Calculated properties

1. P (phosphorus) (space group Cmce), point defect S_P, 1 out of 24: r2SCAN+rVV10 (remark: doubtful: it includes the strain energy of another functional's geometry) substitution energy E_sub 0.93 eV
2. S (sulphur) (space group Cmmm), (0 0 1)-oriented surface, 10.3-Å-thick slab: GGA-PBE surface energy per unit area -0.05 J m⁻²
3. Hf2TiN3 (space group Immm), (0 0 1)-oriented surface, 18.7-Å-thick slab: GGA-PBEsol work function 3.62 eV
4. Sn3Se2Te (space group P-3m1), (11-20) surface, 4.4 Å film: r²SCAN ionisation energy 4.91 eV